Simulation summary

Stillinger-Weber (force field) gives orthorhombic Zn3CdSeTe3 (space group Pmm2) a wavenumber of the lowest-lying optical phonon at the Brillouin zone centre (negative if imaginary) of 60.82 cm⁻¹. PBE+D3(BJ) predicts that Al4Se3S (space group P3m1) (on the lattice of Ga4Se3S) has a wavenumber of the lowest-lying optical phonon at the Brillouin zone centre (negative if imaginary) of 27.15 cm⁻¹. PET-OMAD-S (machine-learned potential) gives rhombohedral WZr3HfC5 (space group R3m) a wavenumber of the lowest-lying optical phonon at the Brillouin zone centre (negative if imaginary) of 87.42 cm⁻¹. MACE-MPA-0 (machine-learned potential) predicts that cubic AuSiAs (space group F-43m) has a wavenumber of the lowest-lying optical phonon at the Brillouin zone centre (negative if imaginary) of 85.86 cm⁻¹. PBE+D3 gives trigonal ordered In0.5Ga0.5N (space group P3m1) (+2.4% strain applied along the [0001] axis) a wavenumber of the lowest-lying optical phonon at the Brillouin zone centre (negative if imaginary) of 96.88 cm⁻¹. PBEsol gives tetragonal TiZrBa2O6 (space group P4mm) ((001) plane strained biaxially by +1.5%) a wavenumber of the lowest-lying optical phonon at the Brillouin zone centre (negative if imaginary) of 81.03 cm⁻¹, an orientationally averaged electronic relative permittivity εr,∞ of 5.393, a direction-averaged n(0) of 2.322 and a refractive index difference ne − no of -0.075. PBEsol gives half-Heusler FeTaSb ((001) plane strained biaxially by +1%) a wavenumber of the lowest-lying optical phonon at the Brillouin zone centre (negative if imaginary) of 174.8 cm⁻¹, an orientationally averaged electronic relative permittivity εr,∞ of 21.23 and a direction-averaged n(0) of 4.607. PET-MAD-S 1.6 (machine-learned potential) gives hexagonal AuNaSe (space group P6_3/mmc) a wavenumber of the lowest-lying optical phonon at the Brillouin zone centre (negative if imaginary) of 27.01 cm⁻¹. When unstrained SrF2 (Fm-3m) is measured, the refractive index is 1.5 (at 200 nm). When unstrained SrF2 (fluorite, Fm-3m) is measured, the electronic permittivity is 2.07. PBEsol gives fluorite-type strontium difluoride ((001) plane strained biaxially by -1.5%) a wavenumber of the lowest-lying optical phonon at the Brillouin zone centre (negative if imaginary) of 226.4 cm⁻¹, an orientationally averaged electronic relative permittivity εr,∞ of 2.295, a direction-averaged n(0) of 1.515 and a refractive index difference ne − no of 0.010. PBEsol gives Ruddlesden-Popper Sr2TiO4 (space group I4/mmm) (at 15 GPa) a wavenumber of the lowest-lying optical phonon at the Brillouin zone centre (negative if imaginary) of 140.4 cm⁻¹. GFN1-xTB (tight binding) gives trigonal Mo2WTaS8 (space group P3m1) (remark: doubtful: it relaxed to a cell whose proportions differ from the given one's by over 8%) a wavenumber of the lowest-lying optical phonon at the Brillouin zone centre (negative if imaginary) of 13.79 cm⁻¹. PBE predicts that cubic Ru2NbTi (space group Fm-3m) (at 10 GPa) has a wavenumber of the lowest-lying optical phonon at the Brillouin zone centre (negative if imaginary) of 189.5 cm⁻¹. LDA gives wurtzite AlSb (space group P63mc) a wavenumber of the lowest-lying optical phonon at the Brillouin zone centre (negative if imaginary) of 44.45 cm⁻¹. PBE gives CuPt-ordered InP0.5As0.5 (space group R3m) ((0001) plane strained biaxially by +2%) a wavenumber of the lowest-lying optical phonon at the Brillouin zone centre (negative if imaginary) of 47.71 cm⁻¹. r²SCAN+D4 gives RbAsF6 (space group R-3) a wavenumber of the lowest-lying optical phonon at the Brillouin zone centre (negative if imaginary) of 74.27 cm⁻¹, an orientationally averaged electronic relative permittivity εr,∞ of 1.990, a direction-averaged n(0) of 1.411 and a refractive index difference ne − no of 0.011. PBE+D3 predicts that half-Heusler lithium zinc nitride ((110) plane strained biaxially by -0.8%) has a wavenumber of the lowest-lying optical phonon at the Brillouin zone centre (negative if imaginary) of 370.2 cm⁻¹.